| crystal | symmetry | case | theory | remark | total spin moment m_s of the cell [μB] | maximum atom-resolved spin moment [μB] |
|---|---|---|---|---|---|---|
| LiNbO3-type LiTaO3 | - | Ti substituting for Ta (Ti_Ta), 1 in 8 | r2SCAN+D3(BJ) | - | 1 | 0.137 |
| Ge3Si3N8 | Cc | In substituting for Ge (In_Ge) (site 2 of 3), 1 in 6 | PBE | doubtful: the moment doesn't fit the electron count, so bands are partly filled on this k-mesh | 0.898 | 0.081 |
| KFeCl4 | P21/c | S substituting for Cl (S_Cl) (site 2 of 4), 1 in 16 | PBEsol | - | 19 | 3.724 |
| NbOI2 | P1 | neutral Nb vacancy (V_Nb), 32-atom cell | LDA | doubtful | 0.001 | 0.001 |
| CdZn2S3 | P3m1 | Cu substituting for Cd (Cu_Cd), 1 in 4 | r²SCAN | doubtful: the moment doesn't fit the electron count, so bands are partly filled on this k-mesh | 0.776 | 0.300 |
| BiTeI | P3m1 | neutral Bi vacancy (V_Bi), 27-atom cell | PBE+D3(BJ) | doubtful: the moment doesn't fit the electron count, so bands are partly filled on this k-mesh | 2.018 | 0.292 |
| VN | P63/mmc | neutral vanadium vacancy (Vac_V) (site 2 of 2), 32-atom cell | PBE | doubtful | 1.27 | 0.313 |
| Na6AuCuO4 | Cmmm | neutral Na vacancy (V_Na) (site 3 of 4), 48-atom cell | RPBE | - | 0.996 | 0.120 |
| CdZrN2 | R-3m | neutral Cd vacancy (V_Cd), 28-atom cell | PBEsol | doubtful | 0.496 | 0.034 |
| BeZnO2 | P3m1 | neutral Zn vacancy, 36-atom cell | r2SCAN+D4 | - | 2 | 0.348 |
| ZnF2 | Pbcn | neutral Zn vacancy (V_Zn), 24-atom cell | LDA | - | 1.908 | 0.115 |
| α-SnO | P4/nmm | Cu substituting for Sn (Cu_Sn), 1 in 16 | HSE03 | - | 1 | 0.712 |
| Mg3GaAlO6 | R3m | neutral Ga vacancy (V_Ga), 44-atom cell | PBE | - | 3 | 0.494 |
| Cs2Ni3P2I2 | Fmm2 | Cu substituting for Ni (site 2 of 2), 16.7% Cu | PBE | - | 0.973 | 0.130 |
| Al4PAs2Sb | R3m | neutral As vacancy (V_As) (site 2 of 2), 32-atom cell | PBE | doubtful | 0.068 | 0.006 |
| monoclinic InGaO3 | C2/m | Zn substituting for Ga, 25% Zn | PBEsol+D3(BJ)+U | - | 1 | 0.196 |
| GaAl2N3 | P3m1 | Hg substituting for Ga (Hg_Ga), 1 in 4 | PBE+D3(BJ) | - | 1 | 0.323 |
| Pb2SnI6 | P-3m1 | Te substituting for I (Te_I) (site 1 of 3), 1 in 24 | r2SCAN+rVV10 | - | 1 | 0.299 |
| CdMg7S6Te2 | P3m1 | Au substituting for Mg (Au_Mg) (site 3 of 7), 14.3% Au | HSEsol | doubtful | 0.006 | 0.001 |
| 2H-SiC | P63mc | N substituting for C, 1 in 24 | revPBE+D3(BJ) | doubtful | 0.406 | 0.003 |
| KBiTe2 | R-3m | P substituting for Te, under -0.8% of biaxial strain in the (0001) plane, 1 in 14 | LDA | doubtful | 0.447 | 0.025 |
| antifluorite K2PtBr6 | - | S substituting for Br (S_Br), 1 in 24 | PBE | - | 1 | 0.790 |
| cubic perovskite CsCdF3 | - | O substituting for F (O_F), 8.33% O | PBEsol | - | 1 | 0.777 |
| In2Ga3P5 | R3m | Hg substituting for In (Hg_In) (site 2 of 2), 12.5% Hg | PBEsol | doubtful: the moment doesn't fit the electron count, so bands are partly filled on this k-mesh | 0.555 | 0.071 |